Calculated properties

## gaseous Co(CO)(NO)(py)⁻, doublet, anion of: carbonyl(nitrosyl)(pyridine)cobalt
ωB97X-D3(BJ) results
net Hirshfeld charge on the Co atom: 0.06 e
charge on the carbonyl ligand from Hirshfeld population analysis: -0.18 e
Hirshfeld fragment charge, NO: -0.37 e
Hirshfeld group charge of pyridine: -0.50 e
Hirshfeld spin population ρ_spin(Co): -1.42
Hirshfeld spin density on the CO ligand: 0.18